Simulation summary

Compound; Symmetry; System; Theory; Remark; Result
α-quartz silica; -; C(O)-B(Si) associate, charge -1, spin 1, about C1 symmetry, nucleus: O with 1 B at 1.47 Å and 1 Si at 1.58 Å, 2.48 Å from the atom with the most spin; r2SCAN on HSE06 geometries; in a test radical the isotropic part was over 25% off the all-electron value; "¹⁷O isotropic hyperfine coupling constant -15.3 MHz; ¹⁷O dipolar hyperfine coupling T (A∥ = a_iso + 2T) -4.01 MHz"
Pd monomer on monolayer MoS₂; -; -; r2SCAN+rVV10; this method missed its lab check on metal adatoms; Ead, free-atom reference (negative for exothermic adsorption) -2.643 eV
low-density a-InGaZnO₄ model with ρ = 5.53 g·cm⁻³; -; "O atom (bonded to 2 Ga and 2 Zn; 3.84 Å from the defect) at an O vacancy (charge +2; the missing O was bonded to 1 In, 2 Ga and 1 Zn; nearest metals Ga at 2.1 Å, Ga at 2.2 Å, In at 2.5 Å, Zn at 2.8 Å and Ga at 3.7 Å)"; HSE06 on r2SCAN geometries; "such values missed their lab check; a learned potential made the glass"; ¹⁷O C_Q -3.41 MHz
the reaction Ru(CO)5(g) + 3 [AlH(CH3)2]2(g) → RuAl6(s) + 5 CO(g) + 6 CH3(g) + 6 CH4(g); -; -; r2SCAN+rVV10//rev-vdW-DF2; this method missed its lab check, putting depositions too far uphill; "electronic energy change of the reaction, ΔE 8.82 eV; Gibbs free energy change at 200 °C for gaseous reactants and products each at 1 bar 0.53 eV; Gibbs free energy change at 300 °C for gaseous reactants and products each at 1 bar -1.10 eV; Gibbs free energy change at 400 °C for gaseous reactants and products each at 1 bar -2.69 eV"
β-Si₃N₄(0001) with 6.0 NH₂/nm² and 6.0 NH/nm²; -; "band of the rock of CH3 bonded to N (the highest in wavenumber of 3 such; 3 modes per cell) at the reacting site after the step N-H* + Hf(NMe2)4 → N-Hf(NMe2)3* + HNMe2, 1.5 nm² cell"; rev-vdW-DF2; "such values missed their lab check in r2SCAN+rVV10; the product may have lower forms"; intensity-weighted band center in the harmonic approximation 1221 cm-1
AuCl⁻ + C₂H₄⁺ ion-pair channel of gas-phase AuCl(C₂H₄) under electron impact; -; -; B2GP-PLYP-D3(BJ)//ωB97X-D3(BJ); not checked against measurements; thermochemical onset at 0 K 10.33 eV
MgF2(110); -; reaction Mg* + 2 F* + CH3OH(g) → Mg vacancy + MgF(OCH3)(g) + HF(g) at a top Mg atom (originally bonded to 5 F), 1.58 nm² cell; HSE06-D3(BJ)//r2SCAN+rVV10; r2SCAN+rVV10 missed its lab check on which materials etch; overall energy of reaction per atom etched 6.59 eV
iridium interstitial in amorphous HfSiO₄; -; charge +1, mean over cells; DFT-r2SCAN; a learned potential made the glass; "Bader charge of Ir at the transition state of migration 0.53 e; M_tot (migration transition state) 0 μB; nearest-neighbour distance of Ir at the migration saddle point 2.00 angstrom; E_strain of the glass (transition state of migration) 2.17 eV"
the reaction Ta(N(CH3)2)* + H* → Ta* + HN(CH3)2* on N-terminated ε-TaN(10-11); -; -; r2SCAN+rVV10//rev-vdW-DF2; "the same calculation in rev-vdW-DF2 missed its lab check; the saddle is only one stage's, and another may be higher; DFT didn't follow the whole path"; activation barrier with respect to the separately adsorbed reactants 2.48 eV
tetragonal hafnium silicate (HfSiO₄); I4₁/amd, tetragonal; Inᵢ, in the lowest form on its migration path; DFT-r2SCAN; "a rival form or path lies close; not checked against measurements"; "defect relaxation volume in charge state +3 at EF = E_VBM 18.0 Å³; trace of the relaxation volume tensor for q = +3, EF at the CBM 30.0 Å³"
c-indium oxide; -; Na(In), charge -2, on the In site with 6 O at 2.18 Å, atom: O with 3 In at 2.07 to 2.16 Å and 1 Na at 2.34 Å, 2.3 Å from the defect; PBEsol ΔSCF on r2SCAN geometries; such values missed their lab check; EB(O 1s) − EB(O 1s, perfect crystal) -1.20 eV
a-HfO₂ (6.7 OH/nm²); -; "reaction C6H13S* + H* → HexSH at a full inhibitor layer of hexanethiol (bound by HexSH + OH* → C6H13S* + H2O; 4.2 per nm²), 1.19 nm² cell"; r2SCAN+rVV10; one patch of a glass that a learned potential made; "transition-state Bader charge of the reacting Hf atom 2.57 e; transition-state Bader charge of the reacting O atom -1.32 e; transition-state Bader charge of the reacting H atom 0.31 e; transition-state Bader charge of the reacting S atom -0.40 e"
surface reaction SiClN(C(CH₃)(NCH₃))(CH₃)(ads) → Me-amd(ads) + SiCl(ads) on CoSi₂(111) (Si termination); -; Me-amd: N,N'-dimethylacetamidinate; optB88-vdW//rev-vdW-DF2; not checked against measurements; energy change of the surface reaction, each species adsorbed on its own 0.39 eV
dangling bond on a silicon atom with two Si and one O nearest neighbors, in the vicinity of the interface of the Si(001)/SiO₂/HfO₂ stack; -; 0.5 Å into the Si from interface 4, the lower (001) face of Si against SiO2, total charge 0, reaction: among the atoms of Si-H + HF, a step that breaks Si-H, O-H and Hf-F and forms Si-F, Hf-H and H-H; r2SCAN+rVV10; "one path at one site in one model; the start differs between HSE06 and r2SCAN; not checked against measurements"; initial-state energy EIS referenced to the isolated neutral passivated dangling bond and HF(g) -0.74 eV
clean Mo(110); -; reaction TaCl5 → TaCl4* + Cl* (dissociative adsorption), 1.12 nm² cell; r2SCAN+rVV10; other bonds change too; zero-point energy correction to the reaction energy from the separated reactants to the product 0.01 eV
chlorine atom bound to the bare iridium(111) surface; -; coverage 0.98 per nm²; r2SCAN+rVV10; -; "surface deformation energy 0.14 eV; interaction energy of adsorbate and substrate frozen in their adsorbed geometries -3.40 eV; non-local van der Waals contribution to the adsorption energy -0.22 eV; change in zero-point energy upon adsorption 0.03 eV; highest adsorbate harmonic frequency 245 cm-1"